r2SCAN+rVV10 predicts that BaPdAs2 (space group Pmma, #51) has a density ρ of 6.06 g cm⁻³, a formation energy ΔE_cp relative to the most competing phases of 72 meV per atom, a cohesive energy E_c of 4.07 eV/atom and a density of states at the Fermi level of 0.02 per eV per atom.

HSE06 gives Li4FeSb2 (space group P4122, #91) a Heyd–Scuseria–Ernzerhof (HSE06) energy gap E_g of 0.78 eV.

r2SCAN gives PbBeGeO4 (space group I-4, #82) an atomic volume of 13.6 A^3/atom.

Measurements on Cs2S2O6 (hexagonal) find a density of 3.503 g/cm³ (293 K, X-ray density). r2SCAN gives Cs2S2O6 (space group P63mc, #186) a density ρ of 3.47 g cm⁻³, a formation energy ΔE_cp relative to the most competing phases of 18 meV per atom and a cohesive energy E_c of 4.22 eV/atom.

r2SCAN gives Ir2CoAl (space group Fm-3m, #225) a net spin moment of 0.68 Bohr magnetons per atom.

r2SCAN gives CaMgNb2O6 (space group R3, #146) a net spin moment of 0.20 Bohr magnetons per atom.

PBEsol predicts that Sr2MgMoN4 (space group P3121, #152) has a density ρ of 4.45 g cm⁻³.

r2SCAN+rVV10 gives KAuPo2 (space group P4/mbm, #127) a calculated electronic band gap of 0.43 eV.

In experiments on Sr3GaN3 (P63/m), the density is 4.616 g/cm³ (hexagonal, 235 K, calculated from X-ray cell). r2SCAN gives Sr3GaN3 (space group P63/m) a density ρ of 4.64 g cm⁻³, a formation energy ΔE_cp relative to the most competing phases of -30 meV per atom and a cohesive energy E_c of 4.03 eV/atom.

r2SCAN+rVV10 gives 2H-MoSe2 an atomic volume of 20.6 A^3/atom.

r2SCAN gives Pd6Tl2B (space group Fm-3m) a density ρ of 12.47 g cm⁻³, a formation energy ΔE_cp relative to the most competing phases of -45 meV per atom, a cohesive energy E_c of 4.20 eV/atom and a density of states at the Fermi level of 0.41 per eV per atom.

r2SCAN+D4 gives beta-HfNI a density ρ of 8.47 g cm⁻³ and a formation energy ΔE_cp relative to the most competing phases of 53 meV per atom.

r2SCAN+rVV10 with independent particles and r2SCAN+rVV10's gap gives BaNb2WSe6 (space group P-62m, #189) an IPA optical dielectric constant of 10.95 and a spread in the absorption edge across light polarizations of 0.59 eV.

r2SCAN+rVV10 gives LiYMgBr6 (space group P312) a formation energy of -1.90 eV/atom.

r2SCAN with spin-orbit coupling predicts that TlNbWO6 (space group Ima2, #46) has an electronic band gap E_g at the r²SCAN+SOC level of 3.37 eV.

HSE06+D3 gives MoS2 (space group P63/mmc, #194) a net spin moment of 0.00 Bohr magnetons per atom.